Computed values

Ni(EtCp)2 adsorbed on Ni/Si-terminated NiSi(111) precovered with 2.6 Si per nm², 1.54 nm² cell by r²SCAN+rVV10//rev-vdW-DF2 (remark: the same calculation in rev-vdW-DF2 missed its lab check on clean surfaces) -> binding energy to the surface (negative if bound) -1.76 eV, change in E_ads with respect to the pristine surface (positive = less strongly bound) 0.26 eV
perovskite BaTiO3 with 2 Ta substituting for Ti and 1 Ba vacancy per 8 formula units, lowest arrangement found, stress-free, space group Cm, pseudocubic axes a ≤ b ≤ c, single domain at 0 K and fixed strain by GGA-PBEsol (remark: the same calculation in r2SCAN+rVV10 missed its lab check; the cell is polar, so this may be a frozen ferroelectric's response) -> lowest principal value of the static dielectric constant κ 57.1, second-largest principal static dielectric constant 107, static relative permittivity ε_r (maximum principal value) 109